1. capacitor stack at 0 V (film: wurtzite Al0.86B0.14N (0001), both electrodes: Ru (0001)), 8 cation planes thick, ordered alloy with zigzag chains of the rarer cation, hcp Ru strained to fit the film, single domain, at the interface that the polarization points toward: r2SCAN+rVV10 (remark: not checked against measurements; an interface reacted) surface density of contacts between the film's Al and the electrode's Ru 32.3 per nm², smallest interatomic separation between film-side Al and electrode-side Ru 2.62 Å, average Al(film)–Ru(electrode) bond length 2.92 Å